Calculated properties

We ran r²SCAN on BaAg2SnSeS3 (space group P1) (remark: signs depend on the cell's orientation) and found that its second harmonic generation (SHG) coefficient d23 is -9.32 pm/V, its second harmonic generation (SHG) coefficient d22 is 8.14 pm/V, its second harmonic generation (SHG) coefficient d11 is 6.71 pm/V, its second harmonic generation (SHG) coefficient d12 is -5.21 pm/V, its second harmonic generation (SHG) coefficient d13 is -4.85 pm/V and its second harmonic generation (SHG) coefficient d32 is 4.13 pm/V.
When Sr2MgSnO5 (space group Cmc21) is calculated with r²SCAN (remark: signs depend on the cell's orientation), the second harmonic generation (SHG) coefficient d32 is 2.18 pm/V, the second harmonic generation (SHG) coefficient d31 is -0.95 pm/V and the second harmonic generation (SHG) coefficient d33 is -0.19 pm/V.
We ran r²SCAN on CaZn2TeO6 (space group R3) (remark: signs depend on the cell's orientation) and found that its second harmonic generation (SHG) coefficient d31 is -1.40 pm/V, its second harmonic generation (SHG) coefficient d11 is 1.02 pm/V, its second harmonic generation (SHG) coefficient d33 is -0.46 pm/V and its second harmonic generation (SHG) coefficient d22 is 0.12 pm/V.
We ran r²SCAN on zirconium disulfide (ZrS2) (space group P63mc) (remark: signs depend on the cell's orientation) and found that its second harmonic generation (SHG) coefficient d33 is -8.94 pm/V and its second harmonic generation (SHG) coefficient d31 is 0.99 pm/V.
When KBPO4F (space group Cc) is calculated with r²SCAN (remark: signs depend on the cell's orientation), the second harmonic generation (SHG) coefficient d12 is 0.53 pm/V, the second harmonic generation (SHG) coefficient d13 is -0.40 pm/V, the second harmonic generation (SHG) coefficient d32 is -0.21 pm/V, the second harmonic generation (SHG) coefficient d33 is -0.20 pm/V, the second harmonic generation (SHG) coefficient d11 is 0.19 pm/V and the second harmonic generation (SHG) coefficient d31 is -0.17 pm/V.
When Y3Au3Sb4 (space group I-43d) is calculated with r²SCAN (remark: signs depend on the cell's orientation), the second harmonic generation (SHG) coefficient d14 is 146 pm/V.
When yttrium fluorocarbonate (Y(CO3)F) (space group P-62m) is calculated with r²SCAN (remark: signs depend on the cell's orientation), the second harmonic generation (SHG) coefficient d11 is 0.58 pm/V.
When CuBeGaSe3 (space group Cm) is calculated with r²SCAN (remark: signs depend on the cell's orientation), the second harmonic generation (SHG) coefficient d33 is 33.1 pm/V, the second harmonic generation (SHG) coefficient d11 is -25.2 pm/V, the second harmonic generation (SHG) coefficient d13 is 21.8 pm/V, the second harmonic generation (SHG) coefficient d12 is 15.9 pm/V, the second harmonic generation (SHG) coefficient d31 is -5.27 pm/V and the second harmonic generation (SHG) coefficient d32 is -0.67 pm/V.
When Ba(BF4)F (space group Pmn21) is calculated with r²SCAN (remark: signs depend on the cell's orientation), the second harmonic generation (SHG) coefficient d33 is 0.27 pm/V, the second harmonic generation (SHG) coefficient d31 is -0.15 pm/V and the second harmonic generation (SHG) coefficient d32 is -0.05 pm/V.
When rhombohedral lanthanum tungsten nitride is calculated with r²SCAN (remark: signs depend on the cell's orientation), the second harmonic generation (SHG) coefficient d33 is 70.3 pm/V, the second harmonic generation (SHG) coefficient d31 is 44.8 pm/V and the second harmonic generation (SHG) coefficient d22 is 19.0 pm/V.
When CdSiN2 (space group I-42d) is calculated with r²SCAN (remark: signs depend on the cell's orientation), the second harmonic generation (SHG) coefficient d14 is 3.91 pm/V.
We ran r²SCAN on K4ZnBi2 (space group C2221) (remark: signs depend on the cell's orientation) and found that its second harmonic generation (SHG) coefficient d14 is 11.5 pm/V.